First-principles data

At the r²SCAN level, the complex formed by a N-for-O substitution and a Si-for-Hf substitution in HfZrO4 (Pc, #7) (polar orthorhombic phase, Hf and Zr in alternate (001) planes, charge +2, at a 4-fold site of O, C1 symmetry, local vibrational mode: the highest of 4, mainly a stretch of O-N) shows a share of the mode's kinetic energy (on an O 1.37 Å from the defect's N) of 0.51 and a share of the mode's kinetic energy (on the defect's N) of 0.47.
At the LAK on r2SCAN geometries level, an In atom (neighbours O at 2.15, 2.15, 2.18, 2.20, 2.26 and 2.41 Å; nearest metal Ga at 2.98 Å; 4.31 Å from the defect) at an O vacancy holding one H (charge 0; as H on metal; the missing O was bonded to 4 Ga; nearest metals Ga at 1.9 Å, Ga at 2.1 Å, Ga at 2.5 Å, Ga at 2.5 Å and Ga at 2.6 Å) in indium gallium oxide (amorphous, 1 In per 5 Ga) (remark: not checked against measurements; a learned potential made the glass; it may ionize in a larger cell; the isotropic part lacks core polarization; this form is never the stable one in HSE06) shows an isotropic ¹¹⁵In hyperfine coupling of 150 MHz, a principal ¹¹⁵In hyperfine value (smallest in size) of 146 MHz, a principal ¹¹⁵In hyperfine value (middle in size) of 147 MHz and a principal ¹¹⁵In hyperfine value (largest in size) of 157 MHz.
At the ωB97M-V//ωB97X-D3(BJ) level, the gas-phase abstraction RhH(PF3)4 + O → Rh(PF3)4 + OH (remark: this method missed its lab check on transition metals' reaction enthalpies) shows a reaction enthalpy at 298 K of -111.2 kJ/mol, a Gibbs energy of reaction at 100 °C and 1 bar of -126.7 kJ/mol, a Gibbs energy of reaction at 200 °C and 1 bar of -130.7 kJ/mol, a Gibbs energy of reaction at 300 °C and 1 bar of -134.7 kJ/mol and a Gibbs energy of reaction at 400 °C and 1 bar of -138.6 kJ/mol.
At the optB86b-vdW on r2SCAN geometries level, an Os-for-vanadium substitution in V2N (P-31m, #162) (Δμi ≤ 0 and vacancy E_f ≥ 0 as the only bounds on the rich limits, no limits from other compounds) (remark: not checked against measurements) shows a solution energy (V-rich, Os from bulk Os) of 2.43 eV and a solution energy (N-rich, Os from bulk Os) of 0.78 eV.
At the rev-vdW-DF2 level, N(CH3)2/TaSi2(10-12) (Si-terminated, Si precoverage 11.8 nm⁻²) (slab cell with a surface area of 1.53 nm²) shows a shortest bond from adsorbate N to surface Si of 1.73 Å, a longest C-H bond length within the adsorbate of 1.11 Å and a C-N bond length within the adsorbate of 1.46 Å.
According to rev-vdW-DF2, N* on Si-terminated tetragonal WSi2(112) with additional Si preadsorbed at a coverage of 14.5 nm⁻² (slab cell with a surface area of 1.24 nm²) (remark: the search may have missed a lower arrangement of the layer) has a net Bader charge on the adsorbate of -2.24 e, a work function change on adsorption of -0.10 eV and a highest harmonic wavenumber of the adsorbate of 719 cm-1.
According to binary-encounter-Bethe (BEB) theory on Hartree-Fock orbitals with an ωB97M-V threshold, gaseous Zr(SH) (name: (sulfanyl)zirconium) (remark: not checked against measurements; a ground state's spin is unsure) has a total electron-impact ionization cross section at 8 eV of 1.03 Å², a total electron-impact ionization cross section at 10 eV of 2.33 Å², a total electron-impact ionization cross section at 12 eV of 3.94 Å², a total electron-impact ionization cross section at 15 eV of 6.01 Å², a total electron-impact ionization cross section at 20 eV of 8.51 Å² and a total electron-impact ionization cross section at 30 eV of 10.9 Å².
According to PBEsol, Mg at the (21-31) twin boundary in hcp Ru (solute concentration at the boundary of 1 atom/0.93 nm²) (remark: only its sign in r2SCAN was checked against measurements) has a Rice-Wang change in the work of separation per solute atom (negative if embrittling) (solute at its most stable site on either fracture surface) of -1.85 eV.